Simulation summary

* Ba1 Mg1 O6 Pt2 [P63/mcm]: r2SCAN bulk modulus B 98 GPa